First-principles data

| Compound | Symmetry | Functional | Remark | Calculated band gap [eV] |
|---|---|---|---|---|
| Nd₃CoP₂ | No. 62 | r2SCAN meta-GGA | 4f levels left out | 0.00 |
| AgAlSeS | No. 9 | GW (G0W0 from HSE06) | - | 3.21 |
| PbSc3N2 | P63/mmc | HSE06 hybrid DFT | - | 0.00 |
| NaNbO₂ | No. 194 | HSE06 hybrid DFT | - | 2.28 |